| crystal | space group | system | functional | formation energy per atom [eV atom⁻¹] |
|---|---|---|---|---|
| Fe4Rh3Pd | Im-3m | - | r²SCAN | -0.17 |
| TiRhGaFe₂Mn₇Mg₁₁Ge₇O₄₀ | R3m, #160 | - | r2SCAN+U | -2.36 |
| PdReP₂ | P2/m, #10 | - | r2SCAN+rVV10 | -0.37 |
| RhGaFeCuO₅ | P3m1, #156 | - | HSE06+D3 | -1.31 |
| SrZr2O5 | Cmme | - | r²SCAN | -3.42 |
| Ni₄YPSe₄ | P3, #143 | - | r2SCAN+rVV10 | -0.82 |
| Zn3Ge2Sb4 | P-43m | - | r2SCAN+D4 | 0.15 |
| NbC₆ | R-3m, #166 | - | r²SCAN | 0.37 |
| ScZr3N5 | P21/m | no spin | r²SCAN | -1.80 |
| MoAu₄Te₄ | P1, #1 | - | r2SCAN+rVV10 | -0.06 |
| Li₉Fe₆VP₈O₃₂ | Pm, #6 | - | HSE | -2.33 |
| FeNiFr₂O₄ | P2₁/m, #11 | - | r2SCAN+U | -1.41 |
| W3SiN6 | P-6m2 | - | r²SCAN | -0.63 |
| AlPtBiSe₄ | C2/m, #12 | - | r2SCAN+rVV10 | -0.53 |
| W₂N₃ (ditungsten trinitride) | P-62m, #189 | - | r²SCAN | -0.50 |
| ordered Zr₂.₅Ti₀.₅N | P2/m, #10 | - | r²SCAN | -1.00 |